Calculated properties

Crystal & Symmetry & Functional & Remark & ΔH$_{mix}$ relative to PbSnSe$_{2}$ (P21/m) and PbSnTe$_{2}$ (P21/m) [meV atom⁻¹] \\
\hline
ordered PbSnTe$_{0.5}$Se$_{1.5}$ & Cm, #8 & SOGGA11 & doubtful: it includes the strain energy of another functional's geometry & 52.57 \\